Simulation summary

Q: What does optB88-vdW//rev-vdW-DF2 give for cleavage of bromine from surface-bound Al(CH<sub>3</sub>)<sub>2</sub>BrCl, with Al(CH<sub>3</sub>)<sub>2</sub>Cl and Br both staying adsorbed, on Al<sub>3</sub>Ti(110) terminated by aluminum (remark: the same calculation in rev-vdW-DF2 missed its lab check)?
A: The activation barrier from the adsorbed reactant is 0.52 eV.

Q: What does harmonic transition-state theory on optB88-vdW//rev-vdW-DF2 give for the reaction NbCp(CO)3* → NbCp(CO)2* + CO* on Si-terminated NbSi2(10-12) (remark: the same calculation in rev-vdW-DF2 missed its lab check on barriers; the barrier may be too low, as DFT didn't follow the whole path; the barrier may be far too high, as the path may not begin at the reactant's lowest pose; an earlier saddle may be higher)?
A: The log10 of the backward rate constant in s⁻¹ (300 °C, per site at unit coverages) is 4.6.

Q: What does rev-vdW-DF2 give for MoO on Si-terminated h-MoSi<sub>2</sub>(10-11) (remark: this method missed its lab check)?
A: The formation energy (against Mo(s), H2O(g) and H2(g)) is -0.40 eV.

Task: estimate the rev-vdW-DF2 result for CH<sub>2</sub>N_ads on platinum (111) (remark: this method missed its lab check).
Answer: formation energy (against CH4(g), NH3(g) and H2(g)) 1.45 eV

Task: estimate the r2SCAN meta-GGA result for the Ru vacancy at the top of the slip by [001] on (110) in RuAl (space group Pm-3m) (remark: not checked against measurements; the reference site may not be converged; this method probably overstates the magnetism; the straight path's top, though a path that relaxes sideways is lower).
Answer: segregation energy (on the site nearest the fault plane, negative if bound) -0.552 eV

Task: estimate the RPBE result for Si<sub>2</sub>H<sub>6</sub> adsorbed on the clean Mo(110) surface (coverage 0.89 per nm², reacted: split into 2 × SiH3 (on Mo), 1 Si-Si bond opened) (remark: the same calculation in r2SCAN+rVV10 missed its lab check; other products may be lower).
Answer: reactive adsorption energy from the gas (negative if exothermic) -3.59 eV

Task: estimate the r2SCAN meta-GGA result for a Ge vacancy near the SiO<sub>2</sub>/Si<sub>0.75</sub>Ge<sub>0.25</sub>(001) interface (Si<sub>0.75</sub>Ge<sub>0.25</sub> strained to Si) (2.1 Å deep in Si<sub>0.75</sub>Ge<sub>0.25</sub> from interface 1, site coordinated by 1 Ge and 3 Si) (remark: one site in one model; the defect moves or rebonds away from this site; includes a wider rearrangement of the stack; a lower state of another sort isn't counted; the same calculation in HSE06 missed its lab check).
Answer: effective correlation energy U (charge 0) 0.83 eV and effective correlation energy U (charge -1) 0.10 eV

Task: estimate the rev-vdW-DF2 result for Ti(N(CH3)2)4 adsorbed on Si-terminated C54-TiSi2(111).
Answer: shortest bond from adsorbate Ti to surface Si 2.94 Å, shortest bond from adsorbate Ti to surface Ti 3.18 Å, shortest bond from adsorbate N to surface Si 1.86 Å, longest Ti-N bond length within the adsorbate 2.31 Å and longest C-N bond length within the adsorbate 1.48 Å

Q: What does RPBE//r²SCAN+rVV10 give for the ligand transfer O* + NbCl5 → O-NbCl4* + Cl*, which hands Cl to a top Al atom (originally bonded to 3 O) on pristine α-Al<sub>2</sub>O<sub>3</sub>(0001) (1.37 nm² surface cell) (remark: not checked against measurements)?
A: The adsorption energy before reaction (negative if bound) is -0.90 eV, the reaction energy (from the separated reactants to the product) is -1.62 eV and the reaction energy (from the separated reactants to the product, at the best site found) is -2.05 eV.

Task: estimate the r2SCAN meta-GGA result for an In atom (bonded to 5 O at 2.07 to 2.19 Å) in non-crystalline In–Ga–Zn oxide with [In]:[Ga]:[Zn] = 1:2:1 (non-defective cell, melt-quench realization 2) (remark: such values missed their lab check, which had only other elements; a learned potential made the glass).
Answer: quadrupole coupling C_Q of ¹¹⁵In -219 MHz and field-gradient asymmetry η 0.70

Task: estimate the HSE06 hybrid DFT result for Cu substituting for Si at the Σ5 (001) twist grain boundary in diamond-cubic Si (charge 0, GB area of 1.48 nm² per solute atom) (remark: not checked against measurements).
Answer: segregation energy from a substitutional site in bulk Si (negative if bound) (most stable site) -1.21 eV

Q: What does r2SCAN meta-GGA give for HfSiTe (space group P4/nmm, no. 129) (at the r2SCAN equilibrium geometry) (remark: without dispersion, so weakly bound layers or chains may lie too far apart)?
A: The product ρλ of resistivity and mean free path (constant mean free path, along a) is 19.5 ×10⁻¹⁶ Ω m², the product ρλ of resistivity and mean free path (constant mean free path, along c) is 267 ×10⁻¹⁶ Ω m² and the product ρλ of resistivity and mean free path (constant mean free path, from the conductivity's mean over directions) is 28.2 ×10⁻¹⁶ Ω m².

Task: estimate the B3LYP-D4/C-PCM result for the first transition state in the aqueous oxidation of the Si-Si bond of SiH-Si under the dimer of a nine-atom cage cut from Si(100) and capped with H (a cluster model of silicon) by HO2⁻ (3 further explicit waters, etchant at 1 mol/L, multistep oxidation; at this point: Si-O forms) (remark: the vibrations don't confirm a saddle).
Answer: Si-Si distance (bond to the leaving group) 2.345 Å and magnitude of the imaginary frequency 27 cm-1

Task: estimate the r2SCAN meta-GGA result for an O atom (bonded to 2 Ga and 2 Zn; 3.95 Å from the defect) at an O vacancy (charge 0; the missing O was bonded to 2 In and 2 Ga; nearest metals In at 1.9 Å, Ga at 2.2 Å, In at 2.3 Å, Ga at 2.4 Å and In at 2.9 Å) in non-crystalline In–Ga–Zn oxide with [In]:[Ga]:[Zn] = 3:2:1 (remark: not checked against measurements; a learned potential made the glass; with the core hole its sign may differ).
Answer: initial-state O 1s binding-energy shift (relative to its element's mean in the defect-free film) 0.48 eV and initial-state O 1s binding-energy shift (relative to the same atom without the defect) 0.08 eV

Q: What does r2SCAN meta-GGA give for Ru in fcc Cu (at the Σ3 (112)[1-10] STGB) (substituted for Cu, areal solute concentration 1.6 atoms/nm²)?
A: The shortest Ru-Cu distance is 2.49 Å, the Bader charge of the Ru solute is -0.21 e and the expansion normal to the boundary, relative to the clean one is 0.01 Å.

Task: estimate the ωB97M-V//ωB97X-D3(BJ) result for the gas-phase dissociative ionization e⁻ + SnH3(NHtBu) → SnH2(NHtBu) + H⁺ + 2 e⁻ (remark: not checked against measurements).
Answer: thermochemical threshold energy at 0 K 16.51 eV